| compound | space group | case | method | remark | result |
|---|---|---|---|---|---|
| SmSF | P4/nmm, #129 | external pressure of 8 GPa | r2SCAN | - | density of states within about 0.2 eV of the Fermi level 0.770 states/eV per atom; spin polarisation near the Fermi level 99.57 %; largest spin moment on one atom 4.956 μB |
| Lu2O2Cl5 | Cmmm, #65 | in the U2O2Cl5 lattice | LDA+U | - | density of states within about 0.2 eV of the Fermi level 1.799 states/eV per atom |
| FeTi2SmN | P4/mmm, #123 | external pressure of 3 GPa | PBEsol | - | density of states within about 0.2 eV of the Fermi level 2.523 states/eV per atom; spin polarisation near the Fermi level 50.82 %; largest spin moment on one atom 5.145 μB |
| Ir3Fe | Pm-3m, #221 | - | PBEsol | not the ground state; doubtful | density of states within about 0.2 eV of the Fermi level 1.097 states/eV per atom; mean Fermi velocity 5.212 10⁵ m/s; shear modulus (Hill average) 249.2 GPa; Young's modulus (Hill average) 610.1 GPa; elastic constant C11 623.1 GPa; elastic constant C12 241.4 GPa |
| AlNiPdTi | P-6m2, #187 | - | TM | - | density of states within about 0.2 eV of the Fermi level 0.718 states/eV per atom |
| Al3Fe4Mn | P4/mmm, #123 | -2% [001] uniaxial strain | HISS | doubtful: it relaxed to a cell whose proportions differ from the given one's by over 8% | density of states within about 0.2 eV of the Fermi level 0.205 states/eV per atom; spin polarisation near the Fermi level -4.71 %; largest spin moment on one atom 4.185 μB; energy relative to the unstrained cell 5.099 meV/atom; uniaxial stress, positive in tension 4.202 GPa |
| Ni4Pt4Fe | I4/mmm, #139 | -2.4% [100] uniaxial strain | PBEsol | - | density of states within about 0.2 eV of the Fermi level 0.958 states/eV per atom; spin polarisation near the Fermi level -22.78 %; largest spin moment on one atom 2.934 μB; energy relative to the unstrained cell 7.428 meV/atom; uniaxial stress, positive in tension -7.974 GPa |
| Nb2MoPt | P4/mmm | - | HSE06 | - | density of states within about 0.2 eV of the Fermi level 0.690 states/eV per atom; mean Fermi velocity 4.731 10⁵ m/s |
| MoVPtS6 | Cm, #8 | - | r2SCAN+rVV10 | - | density of states within about 0.2 eV of the Fermi level 0.344 states/eV per atom |
| TiCr2 | Fd-3m | at 12 GPa | optB88-vdW | - | density of states within about 0.2 eV of the Fermi level 0.556 states/eV per atom |
| Nb2PdSe6 | - | 2D form | PBEsol | - | density of states within about 0.2 eV of the Fermi level 0.215 states/eV per atom |
| Zr2S3Se | Fmm2, #42 | - | vdW-DF-cx | - | density of states within about 0.2 eV of the Fermi level 0.452 states/eV per atom |
| AuTi4AsN2 | P-6m2, #187 | - | LDA | - | density of states within about 0.2 eV of the Fermi level 0.485 states/eV per atom |
| Ga5AgCu3 | I-4m2, #119 | - | r2SCAN | doubtful | density of states within about 0.2 eV of the Fermi level 0.289 states/eV per atom |
| InAgSeTe | R3m, #160 | biaxially strained by -1.2% in the (0001) plane | TM | - | density of states within about 0.2 eV of the Fermi level 0.259 states/eV per atom; mean Fermi velocity 3.318 10⁵ m/s; energy relative to the unstrained cell 1.873 meV/atom; mean in-plane stress, positive in tension -0.644 GPa |
| CrMn2Co | Fm-3m | - | HSE06 | doubtful: the cells may be in different spin or electronic states, so their differences needn't come from the stated change | density of states within about 0.2 eV of the Fermi level 0.161 states/eV per atom; spin polarisation near the Fermi level 99.68 %; largest spin moment on one atom 3.797 μB |
| GaInLa6 | P-6m2, #187 | external pressure of 1 GPa | HLE17 | - | density of states within about 0.2 eV of the Fermi level 2.145 states/eV per atom |
| molybdenum diarsenide | Cmc21, #36 | - | r2SCAN-L | - | density of states within about 0.2 eV of the Fermi level 0.199 states/eV per atom |
| CuAuPtFe | I-4m2, #119 | - | vdW-DF2 | - | density of states within about 0.2 eV of the Fermi level 0.847 states/eV per atom; mean Fermi velocity 2.600 10⁵ m/s; spin polarisation near the Fermi level -70.06 %; largest spin moment on one atom 3.056 μB |
| Cu4YCd | F-43m, #216 | - | r2SCAN | - | density of states within about 0.2 eV of the Fermi level 0.416 states/eV per atom; shear modulus (Hill average) 51.92 GPa; Young's modulus (Hill average) 135.0 GPa; elastic constant C11 169.8 GPa; elastic constant C12 84.28 GPa; elastic constant C44 59.08 GPa |
| MoSrF6 | Fm-3m, #225 | - | r2SCAN+SOC | - | density of states within about 0.2 eV of the Fermi level 0.926 states/eV per atom; largest spin moment on one atom 1.734 μB; largest orbital moment on one atom, in size 0.313 μB |
| Nb3VC2N2 | P3m1, #156 | - | BEEF-vdW | - | density of states within about 0.2 eV of the Fermi level 0.617 states/eV per atom |
| YIr2Si2 | P4/nmm | +2.4% uniaxial strain along [001] | r2SCAN | - | density of states within about 0.2 eV of the Fermi level 0.496 states/eV per atom; energy relative to the unstrained cell 5.093 meV/atom; uniaxial stress, positive in tension 4.230 GPa |
| YFeGa5 | P4/mmm | - | HSE06 | - | density of states within about 0.2 eV of the Fermi level 0.302 states/eV per atom |